Calculated properties

* bare Ru(0001), band of the Ru-O stretch of O bonded to Ru (one mode per cell) at the reacting site after the step RuO4 → RuO3* + O*, 1.0 nm² cell: rev-vdW-DF2 (remark: not checked against measurements; the product may have lower forms) out-of-plane IR intensity per cell 67 km/mol
* diffusion of the pair of substitutional B and a vacancy on Si sites along the Σ3 (111)[1-10] symmetric tilt grain boundary in fluorite NiSi2: DFT-PBEsol (remark: not checked against measurements) migration barrier along [1-10] 1.27 eV, migration barrier along [11-2] 1.27 eV, lowest-direction migration energy relative to bulk -0.15 eV, migration barrier in the easiest direction minus the bulk's, plus the segregation energy 0.70 eV
* antipolar orthorhombic (Pbca) ZrO2, clamped to the polar phase's (101) plane at -2% biaxial strain, in its own lowest orientation: DFT (LDA) (remark: not checked against measurements) smallest pseudocubic lattice constant 4.916 angstrom, intermediate pseudocubic lattice parameter 5.014 angstrom, length of the longest pseudocubic cell edge 5.205 angstrom
* MgF2 (bulk) [P42/mnm], etch reaction MgF2(s) + PEt3(g) → MgF2(PEt3)(g): HSE06-D3(BJ)//r2SCAN+rVV10 (remark: only r2SCAN+rVV10 has a lab check's verdict) net reaction energy per atom removed 2.97 eV
* alpha-aluminium oxide [R-3c, no. 167], tantalum replacing aluminum, charge 0, spin 1, about C3 symmetry, nucleus: O with 3 Al at 1.84 to 2.01 Å and 1 Ta at 2.11 Å, 2.11 Å from the atom with the most spin, mean of 3 alike: PBEsol on HSE06 geometries a_iso(¹⁷O) -0.52 MHz, uniaxial hyperfine constant b of the oxygen-17 nucleus (A∥ = a + 2b) -1.48 MHz, ¹⁷O nuclear quadrupole coupling e²Qq/h 2.49 MHz, spin density integrated over the atom's Voronoi cell 0.058 electrons
* hafnium dioxide [Pca21, no. 29], oxygen-site vacancy paired with silicon replacing hafnium, charge -3, spin 1/2, on the O site with 3 Hf at a mean 2.10 Å, about C1 symmetry, nucleus: Hf with 6 O at 2.08 to 2.76 Å and 1 Si at 2.59 Å, 2.59 Å from the atom with the most spin: DD-PBE0 on HSE06 geometries (remark: hardly checked against measurements for such a metal; the electron may be partly the host's own; the orbital term is left out, and may be large; the isotropic part lacks core polarization) A_iso(¹⁷⁷Hf) -33.0 MHz, axial part (A∥ − A_iso)/2 of the ¹⁷⁷Hf hyperfine tensor -5.39 MHz
* slab model of the orthorhombic Pca21 ZrO2 (100) surface (free-standing, 6 cation layers), polar axis c, 1×2 cell, bare, doped with 1 Ta for Zr and 1 N for O per 51 Å² cell, dopants in the middle layers: r2SCAN on r2SCAN+rVV10 geometries (remark: not checked against measurements; the doped film is only metastable) E_sol relative to monoclinic TaON (taken up) and monoclinic ZrO2 (given off) 0.483 eV per Ta, absolute value of the change in the vacuum potential jump on dopant incorporation 0.03 eV
* bare Ni(100), etch step SF6(g) → 2 F (each on 2 Ni) + SF4 (on 2 Ni), where the SF4 is held only through its F, with no bond from its S to the surface (SF6 breaking its S-F bond), 0.96 nm² cell: RPBE//r2SCAN+rVV10 (remark: not checked against measurements) initial-state adsorption energy E_ads (negative values indicate binding) 0.18 eV, reaction energy referenced to the separated reactants -1.70 eV
* (0001)-oriented β-Si3N4 with 6.0 NH2 and 6.0 NH surface species per nm², band of the C-C stretch of CH3 bonded to C (mixed with the wag of CH2 bonded to C and Si; one mode per cell) at the reacting site after the step N-H* + Si(nPr)Cl3 → N-Si(nPr)Cl2* + HCl, 1.5 nm² cell: r2SCAN+rVV10 (remark: the product may have lower forms) share of the assigned vibration in the band 64 %
* gaseous Al(CH2SiMe3)Cl2, name: dichloro(trimethylsilylmethyl)aluminium: binary-encounter-Bethe (BEB) theory on G0W0 levels//ωB97X-D3(BJ) (remark: not checked against measurements) total electron impact ionisation cross-section at 100 eV 24.1 Å², total electron impact ionisation cross-section at 200 eV 18.5 Å², total electron impact ionisation cross-section at 500 eV 10.5 Å², total electron impact ionisation cross-section at 1000 eV 6.29 Å²
* clean MgO(100), reaction Mg* + 2 HCl(g) + 2 CH3CN(g) → Mg vacancy holding 2 H + MgCl2(CH3CN)2(g) at a top Mg atom (originally bonded to 5 O), 1.41 nm² cell: HSE06-D3(BJ)//r2SCAN+rVV10 (remark: not checked against measurements) net reaction energy per atom removed -0.63 eV
* Ga-Zn-O in the amorphous phase (Ga:Zn at. ratio 2:1), O atom (bonded to 1 Ga and 3 Zn; 3.67 Å from the defect) at interstitial H (charge -1; as a hydroxyl; nearest metals Ga at 2.5 Å, Zn at 2.5 Å, Ga at 2.5 Å, Ga at 2.7 Å and Ga at 2.8 Å): LAK on r2SCAN geometries (remark: such values missed their lab check; a learned potential made the glass; metals trap two of the electrons) ¹⁷O NMR quadrupolar coupling parameter C_Q 2.31 MHz